{"formula": "rhombohedral SrCoF₆", "sg": "R3̄m", "case": "+2.25% uniaxial deformation along [11̄00], cell otherwise fixed", "xc": "HSE06 hybrid DFT", "remark": "doubtful: a missing or small moment may come from starting with too little spin, or none", "calculated bandgap energy [eV]": 3.09}